DFT-HSE06 predicts that C on Ga's site in beta-Ga2O3 (C2/m) (site 4i at 0.09 0 0.29) (remark: further charges may be stable) has an ε(+1/0) − Ev of 4.18 eV and a donor ionization energy (+1/0) of 0.03 eV.

r2SCAN with HSE06 band edges gives Cr on Sb's site in Bi3SbO7 (P-1) (site 1a at 0 0 0) an ε(+1/0) − Ev of 0.82 eV, a donor ionization energy (+1/0) of 2.71 eV, an acceptor ionization energy (0/-1) of 1.39 eV, an Ec − ε(0/-1) of 2.14 eV, an ε(-1/-2) − Ev of 1.71 eV and an Ec − ε(-1/-2) of 1.81 eV.